## FrIrCl6 (R-3m), 193Ir Mössbauer spectrum
r2SCAN+rVV10 results
Ir isomer shift δ (vs. Ir metal): -0.35 mm/s

## IrPdZn5 (P4/mmm), 193Ir Mössbauer spectrum
r²SCAN results
Ir isomer shift δ (vs. Ir metal): 0.28 mm/s

## KAg2IrCl6 (R-3), 193Ir Mössbauer spectrum
r2SCAN+rVV10 results
Ir isomer shift δ (vs. Ir metal): -1.94 mm/s

## CoIr2Al3 (P4/mmm), 193Ir Mössbauer spectrum
r²SCAN results
Ir isomer shift δ (vs. Ir metal): -0.35 mm/s

## LuIr2 (Fd-3m), 193Ir Mössbauer spectrum
r²SCAN results
Ir isomer shift δ (vs. Ir metal): 1.01 mm/s

## Y3IrGa3 (C2/m), 193Ir Mössbauer spectrum
r²SCAN results
Ir isomer shift δ (vs. Ir metal): 0.64 mm/s

## Ba4IrBr4 (C2/m), 193Ir Mössbauer spectrum
r2SCAN+rVV10 results
Ir isomer shift δ (vs. Ir metal): 2.83 mm/s

## Mg2Ir2Zn (Immm), 193Ir Mössbauer spectrum
r²SCAN results
Ir isomer shift δ (vs. Ir metal): 1.30 mm/s

## CaIrTeO6 (P-31c), 193Ir Mössbauer spectrum
r²SCAN results
Ir isomer shift δ (vs. Ir metal): -0.93 mm/s

## BiCrIrO6 (P42nm), 193Ir Mössbauer spectrum
r²SCAN results
Ir isomer shift δ (vs. Ir metal): -0.66 mm/s

## IrF4 (Cmce), 193Ir Mössbauer spectrum
r2SCAN+rVV10 results
Ir isomer shift δ (vs. Ir metal): -2.03 mm/s

## MgNiIrSn (I-4m2), 193Ir Mössbauer spectrum
r²SCAN results
Ir isomer shift δ (vs. Ir metal): -0.36 mm/s

## TmIr2 (Fd-3m), 193Ir Mössbauer spectrum
r²SCAN results
Ir isomer shift δ (vs. Ir metal): 1.06 mm/s

## Ni5Ir2Zn (Fmm2), 193Ir Mössbauer spectrum
r²SCAN results
Ir isomer shift δ (vs. Ir metal): 0.90 mm/s

## La5IrGa2 (Pbam), 193Ir Mössbauer spectrum
r²SCAN results
Ir isomer shift δ (vs. Ir metal): 3.21 mm/s

## ScIr2Ga7 (I4/mmm), 193Ir Mössbauer spectrum
r²SCAN results
Ir isomer shift δ (vs. Ir metal): 0.54 mm/s

## LiAc2IrO6 (P21/c), 193Ir Mössbauer spectrum
r²SCAN results
Ir isomer shift δ (vs. Ir metal): 0.12 mm/s

## BaSr3Ir (P21), 193Ir Mössbauer spectrum
r2SCAN+rVV10 results
Ir isomer shift δ (vs. Ir metal): 2.94 mm/s

## NiIr3Sb12 (R-3), 193Ir Mössbauer spectrum
r2SCAN+rVV10 results
Ir isomer shift δ (vs. Ir metal): -0.36 mm/s

## PtIrTe6 (R-3), 193Ir Mössbauer spectrum
r2SCAN+rVV10 results
Ir isomer shift δ (vs. Ir metal): -0.61 mm/s

## Zr2Ir2Ge (C2/c), 193Ir Mössbauer spectrum
r²SCAN results
Ir isomer shift δ (vs. Ir metal): 1.05 mm/s

## Ir2AgZn9 (P4/mmm), 193Ir Mössbauer spectrum
r²SCAN results
Ir isomer shift δ (vs. Ir metal): -0.80 mm/s

## ZrRhIrAl (F-43m), 193Ir Mössbauer spectrum
r²SCAN results
Ir isomer shift δ (vs. Ir metal): 0.67 mm/s
quadrupolar splitting for Ir: 0.00 mm/s

## LaIrPdSn2 (P21/m), 193Ir Mössbauer spectrum
r²SCAN results
Ir isomer shift δ (vs. Ir metal): 0.16 mm/s